At the r²SCAN+SOC level, TiCoPtZn in F-43m (remark: not the ground state) shows a DOS within ~0.2 eV of E<sub>F</sub> of 0.339 states/eV per atom, a maximum spin magnetic moment on a single atom of 1.458 μB and a largest absolute orbital contribution to an atom's magnetic moment of 0.027 μB. According to DFT-PBEsol, Mg2PN3 in Cmc21 has an incompressibility of 157 GPa. According to DFT (r2SCAN), AlInPSb in #11 (biaxially strained by -2% in the (001) plane) has a largest Al–ligand distance in the first coordination shell of 2.497 angstrom and a lattice strain perpendicular to the (001) planes of 1.343 %. At the DFT (r2SCAN) level, MnCu<sub>2</sub>F<sub>6</sub> in #12 shows a DOS within ~0.2 eV of E<sub>F</sub> of 0.432 states/eV per atom, a near-E<sub>F</sub> spin polarization of 100 % and a maximum spin magnetic moment on a single atom of 3.536 μB. At the DFT (r2SCAN) level, CoGdGe<sub>3</sub> in #31 shows a VRH Poisson's ratio of 0.250, an aggregate compressional wave velocity V<sub>P</sub> of 4.777 km s⁻¹, a transverse sound velocity v<sub>t</sub> of the polycrystalline aggregate of 2.759 km s⁻¹ and an elastic-constant Debye temperature T<sub>D</sub> of 347.2 K. At the DFT-PBEsol level, NdCeMg<sub>4</sub>Si<sub>4</sub> in #139 (+2.25% shear deformation between [110] and [001]) shows a net spin moment of 0.4 Bohr magnetons per atom. According to hybrid DFT (HSE06), PdFeS<sub>2</sub> in #187 (under uniaxial strain of -1% in the [0001] direction) has a DOS within ~0.2 eV of E<sub>F</sub> of 0.296 states/eV per atom, a near-E<sub>F</sub> spin polarization of 50.22 % and a maximum spin magnetic moment on a single atom of 2.712 μB. According to rigid-ion Morse (force field), SnSi<sub>3</sub>O<sub>8</sub> in #5 (remark: without LO-TO splitting) has a highest optical phonon frequency at Γ of 1057 cm^-1. At the PET-OMat-S (machine-learned potential) level, NbTaCN in #166 shows a C<sub>44</sub> of 134.2 GPa, a VRH Poisson's ratio of 0.297, an aggregate compressional wave velocity V<sub>P</sub> of 6.551 km s⁻¹, a transverse sound velocity v<sub>t</sub> of the polycrystalline aggregate of 3.518 km s⁻¹ and an elastic-constant Debye temperature T<sub>D</sub> of 522.2 K. At the PBEsol+D3(BJ) level, C<sub>4</sub>O<sub>2</sub>Se<sub>4</sub> in #14 (at a pressure of 3 GPa) shows a calculated E<sub>g</sub> of 2.2 eV. According to MS-B86bl, PtHfO<sub>4</sub> in #65 has a volume per atom of 12 Å^3/atom. According to mBEEF, Ni4MnY2As3 in No. 115 has a net spin moment of 0.4 Bohr magnetons per atom.